## InGaZnO$_4$ (P2/m), Sn at the In position, Ga and Zn ordered in rows, charge +1, on the In site with 6 O at 2.17 to 2.23 Å, atom: In with 6 O at 2.15 to 2.21 Å, 3.3 Å from the defect
DFT-r2SCAN results
QTAIM atomic charge of In in the ground state: 1.94 e
change in In Bader charge relative to the perfect crystal: 0.00 e

## bixbyite In2O3 (Ia-3), vacancy of In next to a vacancy of O, charge -1, on the In site with 6 O at 2.13 to 2.23 Å, atom: In with 5 O at 2.10 to 2.14 Å, 2.4 Å from the defect
DFT-r2SCAN results
QTAIM atomic charge of In in the ground state: 1.86 e
change in In Bader charge relative to the perfect crystal: -0.08 e